Computed values

We ran HSE06 on intermetallic Rh3In (Pmmn, no. 59) and found that its calculated E_gap is 0.00 eV. When the (010) face of Al3InAs3Sb (Cm, no. 8) (6.3 Å film) is calculated with HSE06, the calculated E_gap is 0.89 eV.